Computed values

Formula	Space group	Case	Theory	Remark	Largest local spin magnetic moment μ<sub>spin</sub> [μB]
Ba<sub>2</sub>NiF<sub>6</sub> (10-10)	P-3m1	t<sub>film</sub> = 9.9 Å	r2SCAN	-	1.740
YbFe<sub>2</sub>Ge<sub>2</sub>	I4/mmm	Zn<sub>Ge</sub>, 1 out of 10	r2SCAN	-	2.743
Sr2UCuAgS5	Cm	-	optPBE-vdW	-	1.999
TaFe4Al3	P4/mmm	neutral Al vacancy (next to 5 Al, 8 Fe and 1 Ta), 32-atom cell	r2SCAN	doubtful	2.660
Ca<sub>2</sub>RhF<sub>8</sub> (001)	C2/m	t<sub>film</sub> = 4.2 Å	HSE06	-	0.670
Ba2ZnWO6	Fm-3m	V substituting for W, 1 in 4	PBEsol	-	0.092
K<sub>4</sub>Ag<sub>2</sub>SbBi	Amm2	Va<sub>Sb</sub><sup>×</sup>, supercell size: 32 atoms	HLE16	-	0.045
Cu2ZrF8	I422	(101) surface, 14.1 Å film	HISS	-	0.861